First-principles data

crystal	system	theory	distance from C to N (the nearest N among the neighbors of C and of its starting site) [Å]	distance from C to Al (the nearest Al among the neighbors of C and of its starting site) [Å]	distance from C to Al (the 2nd nearest Al among the neighbors of C and of its starting site) [Å]	distance from C to Al (the 3rd to 4th nearest Al among the neighbors of C and of its starting site) [Å]	distance from C to Al (the 5th nearest Al among the neighbors of C and of its starting site) [Å]
w-AlN	C_N, charge +5, C relaxed off the site, like an interstitial beside a vacancy	HSE	1.19	2.02	2.41	3.07	4.29